Computed values

formula  symmetry  case  functional  calculated band gap [eV]
cubic perovskite PbCsI$_{3}$  -  under an applied pressure of 2 GPa  HSE06@PBE  1.37
CuSnO2  Pm  -  PBE+D3(BJ)  0.00
HfSe2  -  sheet, -1% biaxial strain in its plane  BLYP  1.00
PtNiF$_{6}$  R$\bar{3}$  -  LDA  0.73
MgSnO$_{2}$  Imma  (001) biaxial strain, ε = +1%  HSE06  2.53
LiMgH2  P4/mmm  at 10 GPa  WC  0.00
Sn$_{2}$HfGeO$_{8}$  Imm2  -  HSE06  3.12
GeTiN$_{2}$  R$\bar{3}$m  -  r2SCAN  0.00